Computed values

According to transition-state theory on r2SCAN+rVV10, the reaction [C4H9S]* + Ru(EtCp)(NC4H4) → EtCp* + [C4H9S]Ru(NC4H4) (Ru(EtCp)(NC4H4) = (ethylcyclopentadienyl)(pyrrolyl)ruthenium) at a full inhibitor layer of butanethiol (bound by BuSH → C4H9S* + ½ H2; 6.1 per nm²) on clean Cu(111) (lateral cell area 1.48 nm², under 10 Pa of gas) (remark: not checked against measurements; a structure isn't fully relaxed; a surface atom is drawn up, over an unknown barrier; an inhibitor lifts off the surface, over an unknown barrier; from a constrained structure, not a true saddle; the final products' energy is unknown; with estimated vibrations) has a log10 of the net turnover frequency in s⁻¹ at 150 °C, neglecting competing reactions of -57.1, a log10 of the net turnover frequency in s⁻¹ at 250 °C, neglecting competing reactions of -46.3 and a log10 of the net turnover frequency in s⁻¹ at 350 °C, neglecting competing reactions of -38.9. According to transition-state theory on optB88-vdW//r2SCAN+rVV10, the reaction [C6H6N]* + MoO2Cl2 → Cl* + [C6H6N]MoO2Cl at a full inhibitor layer of aniline (bound by aniline + NH2* → C6H6N* + NH3; 3.8 per nm²) on aminated monoclinic HfO2(001), with 3.8 bridging NH2 and 3.8 bridging OH per nm² (1.06 nm² cell, gas at 10 Pa) (remark: not checked against measurements; an unconfirmed saddle; the slab has a lower form; with estimated vibrations) has a log10 of the net turnover frequency in s⁻¹ at 250 °C, neglecting competing reactions of -6.6, a log10 of the net turnover frequency in s⁻¹ at 400 °C, neglecting competing reactions of -5.3 and a log10 of the net turnover frequency in s⁻¹ at 550 °C, neglecting competing reactions of -4.4. At the transition-state theory on optB88-vdW//r2SCAN+rVV10 level, the reaction [C3H7O]* + MoO2Cl2 → Cl* + [C3H7O]MoO2Cl at a full inhibitor layer of isopropanol (bound by iPrOH → C3H7O* + ½ H2; 5.0 per nm²) on bare TiN(100) slab (lateral cell area 1.78 nm², under 10 Pa of gas) (remark: not checked against measurements; from a constrained structure, not a true saddle; in the adsorbed product the ligand only bridges to the surface; its electronic state is in doubt; the adsorbed precursor is ionized, so this holds only at about one per cell; the products lie above the transition state; the top may be a constrained point on the way into the layer; with estimated vibrations) shows a log10 of the net turnover frequency in s⁻¹ at 250 °C, neglecting competing reactions of -6.0, a log10 of the net turnover frequency in s⁻¹ at 400 °C, neglecting competing reactions of -5.2 and a log10 of the net turnover frequency in s⁻¹ at 550 °C, neglecting competing reactions of -4.6. According to transition-state theory on rev-vdW-DF2//r2SCAN+rVV10, the reaction O-[C3H9Si]* + AlH3(NMe3) → O-AlH2(NMe3)* + [C3H9Si]H (AlH3(NMe3) = trihydrido(trimethylamine)aluminium) at a full inhibitor layer of (dimethylamino)trimethylsilane (bound by SiMe3(NMe2) + H* → SiC3H9* + C2H7N; 2.8 per nm²), less one molecule per cell, on amorphous SiO$_2$ surface bearing 4.1 OH groups per nm² (lateral cell area 1.45 nm², under 10 Pa of gas) (remark: not checked against measurements; from a constrained structure, not a true saddle; one patch of a glass that a learned potential made; the slab has a lower form; with estimated vibrations) has a log10 of the net turnover frequency in s⁻¹ at 150 °C, neglecting competing reactions of -7.7, a log10 of the net turnover frequency in s⁻¹ at 250 °C, neglecting competing reactions of -6.4 and a log10 of the net turnover frequency in s⁻¹ at 350 °C, neglecting competing reactions of -5.5. According to transition-state theory on r2SCAN+rVV10, the reaction Mo(CO)6 → Mo(CO)6* (between the inhibitors) at a full inhibitor layer of iodoethane (bound by EtI → C2H5* + I*; 2.6 per nm²), less one molecule per cell, on bare Mo(110) (1.54 nm² cell, gas at 10 Pa) (remark: not checked against measurements; from a constrained structure, not a true saddle; the inhibitors move aside, over an unknown barrier; the top is only an upper limit; the top may be a constrained point on the way into the layer; with estimated vibrations) has a log10 of the net turnover frequency in s⁻¹ at 150 °C, neglecting competing reactions of 4.2, a log10 of the net turnover frequency in s⁻¹ at 250 °C, neglecting competing reactions of 4.2 and a log10 of the net turnover frequency in s⁻¹ at 350 °C, neglecting competing reactions of 4.1. According to transition-state theory on optB88-vdW//r2SCAN+rVV10, the reaction F* + Hf(OtBu)4 → OtBu* + HfF(OtBu)3 (Hf(OtBu)4 = tetrakis(tert-butoxo)hafnium) on amorphous Si3N4 with 4.3 F and 4.3 NH per nm² (1.16 nm² cell, gas at 10 Pa) (remark: r2SCAN+rVV10 missed its lab check on sticking probabilities; crowded by its periodic images; its edge-sharing tetrahedra may be unusually reactive; one patch of a glass that a learned potential made; the slab has a lower form; with estimated vibrations) has a log10 of the net turnover frequency in s⁻¹ at 150 °C, neglecting competing reactions of -3.6, a log10 of the net turnover frequency in s⁻¹ at 250 °C, neglecting competing reactions of -2.9, a log10 of the net turnover frequency in s⁻¹ at 350 °C, neglecting competing reactions of -3.3 and a log10 of the net turnover frequency in s⁻¹ at 450 °C, neglecting competing reactions of -3.6. At the transition-state theory on rev-vdW-DF2//r2SCAN+rVV10 level, the reaction Hf(NMe2)4 → C8H23HfN4* + H* (by C-H scission; Hf(NMe2)4 = tetrakis(dimethylamido)hafnium) at a full inhibitor layer of (dimethylamino)trimethylsilane (bound by SiMe3(NMe2) → SiC5H14N* + ½ H2; 2.2 per nm²) on clean Ru(10$\bar{1}$0) (lateral cell area 0.92 nm², under 10 Pa of gas) (remark: not checked against measurements; assumes that the H is carried off; crowded by its periodic images; its electronic state is in doubt; r2SCAN+rVV10's magnetism here may be an artefact; with estimated vibrations) shows a log10 of the net turnover frequency in s⁻¹ at 150 °C, neglecting competing reactions of -5.3, a log10 of the net turnover frequency in s⁻¹ at 250 °C, neglecting competing reactions of -5.6 and a log10 of the net turnover frequency in s⁻¹ at 350 °C, neglecting competing reactions of -5.8. At the transition-state theory on r2SCAN+rVV10 level, the reaction O-H* + MoF6 → O-MoF5* + HF at a full inhibitor layer of bis(dimethylamino)dimethylsilane (bound by SiMe2(NMe2)2 + H* → SiC4H12N* + C2H7N; 1.8 per nm²) on amorphous Al$_2$O$_3$ surface bearing 7.2 OH groups per nm² (lateral cell area 1.11 nm², under 10 Pa of gas) (remark: not checked against measurements; from a constrained structure, not a true saddle; one patch of a glass that a learned potential made; the slab has a lower form; the top may be a constrained point on the way into the layer; with estimated vibrations) shows a log10 of the net turnover frequency in s⁻¹ at 250 °C, neglecting competing reactions of 0.6 and a log10 of the net turnover frequency in s⁻¹ at 400 °C, neglecting competing reactions of 0.3.